Simulation summary

formula, space group, system, functional, remark, result, lab value
La3ZnAlS7, P63, "Zn on Al's site, in the growth that favours it most", r²SCAN with HSE06 band edges, further charges may be stable, formation energy with Fermi level at valence band top (charge +1) 1.04 eV; formation energy with Fermi level at valence band top (charge -1) 2.06 eV, -
tetragonal strontium titanate, I4/mcm, "Sn interstitial migration, q=+4", DFT-HSE06, -, migration barrier (in all three dimensions) 2.04 eV, -
cesium tetrachlorochromate(II), I4/mmm, -, r²SCAN+rVV10, -, nearest neighbours (Cr–Cl) 2.44 Å; nearest neighbours (Cs–Cl) 3.46 Å, -
Bi7Ta3O18, P1, "interstitial Bi (Bi_i), in the growth that favours it most", r²SCAN with HSE06 band edges, further charges may be stable, formation energy with Fermi level in mid gap 1.72 eV, -
FeIr2, Cmcm, "(0 0 1) surface plane, terminated by FeIr2 over FeIr2", DFT-r2SCAN, -, outer atoms move out from slab middle (Fe) -0.08 Å, -
ordered CdTe0.2S0.8, I-4m2, "Cr on the Cd site (Cr_Cd), site 2a at 0 0 0", r²SCAN+rVV10 with HSE06 band edges, -, unpaired electrons (charge +1) 3; unpaired electrons (charge 0) 4, -
2H-MoS2, P63/mmc, -, r²SCAN+rVV10, -, energy of formation -1.0 eV/atom, "formation enthalpy = -271.8 kJ/mol (molybdenite, 298.15 K)"
Mg0.733Tb0.267S, Fm-3m, random alloy, DFT-r2SCAN, -, energy of formation -1.8 eV/atom, -
HgCd3Se4, P-43m, "neutral Se vacancy, Se-rich", r²SCAN+rVV10, -, unrelaxed formation energy 2.86 eV; change of net moment 0.0 μB, -
MgZn2N2, P-3m1, "(01-11) surface plane, terminated by N over MgZn2, from the bulk band edges", DFT-HSE06, -, electron affinity 1.9 eV, -
Ba4BiInO8, Cmmm, "neutral In vacancy (V_In), In-rich", DFT-r2SCAN, -, unrelaxed formation energy 8.91 eV; change of net moment 1 μB, -
La3InO6, Cmc2_1, Mg on the In site (Mg_In), DFT-HSE06, -, transition level above valence band (+1/0) 0.74 eV; transition level below conduction band (+1/0) 3.54 eV; transition level above valence band (0/-1) 0.88 eV; transition level below conduction band (0/-1) 3.39 eV, -
AcSbOSe2, P4/nmm, -, DFT-HSE06, -, theoretical layer band gap 0.37 eV, -
GeSb4S7, P2_1/m, "Sb antisite on the Ge site (Sb_Ge), in the growth that favours it most", r²SCAN+rVV10 with HSE06 band edges, -, formation energy with Fermi level at valence band top (charge +1) -1.03 eV; formation energy with Fermi level at valence band top (charge -1) 1.89 eV, -
m-hafnium oxide, -, Sn–Zr defect pair (Sn_Hf–Zr_Hf), DFT-r2SCAN, -, "lowest energy found relative to the nearest pair (charge 0, 4.54 Å apart) 0.01 eV", -
ZnAl2Te4, I-4, interstitial Al, DFT-HSE06, -, transition level above valence band (+3/+1) 1.20 eV; transition level below conduction band (+3/+1) 1.24 eV, -